DFT results

fluorine-assisted abstraction Si2H6* + F* → SiH3SiH2* + HF* on Mo(110) precovered with 7.1 F per nm², 1.12 nm² cell by harmonic transition-state theory on optB88-vdW//rev-vdW-DF2 (remark: the same calculation in rev-vdW-DF2 missed its lab check on clean surfaces' barriers; the layer rearranges into a higher form than its reference, and a lower one may exist; an adsorbate has partly split; an adsorbed state may be short-lived; it may split as it lands) -> log10 of the forward rate constant in site⁻¹ s⁻¹ at 200 °C and unit coverages -3.0, log10 of the forward rate constant in site⁻¹ s⁻¹ at 300 °C and unit coverages 0.0, log10 of the forward rate constant in site⁻¹ s⁻¹ at 400 °C and unit coverages 2.1
conversion of adsorbed CH3C(O)CHC(CH2)O and adsorbed oxygen into adsorbed CH2C(O)CHC(CH2)O and adsorbed OH on Ru(0001) by harmonic transition-state theory on r2SCAN+rVV10//rev-vdW-DF2 (remark: the same calculation in rev-vdW-DF2 missed its lab check on barriers; the barrier may be too low, as DFT didn't follow the whole path) -> log10 of the forward rate constant in site⁻¹ s⁻¹ at 200 °C and unit coverages -1.1, log10 of the forward rate constant in site⁻¹ s⁻¹ at 300 °C and unit coverages 1.3, log10 of the forward rate constant in site⁻¹ s⁻¹ at 400 °C and unit coverages 3.0, lg(k_rev/s⁻¹) at 300 °C, site-normalised, unit coverages 2.9
reaction Rh(cod)* → Rh* + cod* on Rh(211), cod: 1,5-cyclooctadiene by harmonic transition-state theory on rev-vdW-DF2 (remark: this method missed its lab check on barriers; DFT didn't follow the whole path) -> log10 k_fwd (s⁻¹) at 200 °C -1.9, log10 k_fwd (s⁻¹) at 300 °C 0.5, log10 k_fwd (s⁻¹) at 400 °C 2.3, lg(k_rev/s⁻¹) at 300 °C, site-normalised, unit coverages 2.5